According to DFT (r2SCAN), an O atom (bonded to 1 In, 1 Ga and 1 Zn; 3.31 Å from the defect) at an O vacancy (charge 0; the missing O was bonded to 2 In, 1 Ga and 1 Zn; nearest metals Zn at 1.5 Å, In at 1.9 Å, Ga at 2.1 Å, In at 3.0 Å and Ga at 3.6 Å) in amorphous InGaZnO₄ quenched at 3 K/ps (remark: such values missed their lab check; a learned potential made the glass; includes a lasting rearrangement of the glass) has a quadrupole coupling C_Q of ¹⁷O of 4.50 MHz and a field-gradient asymmetry η of 0.19.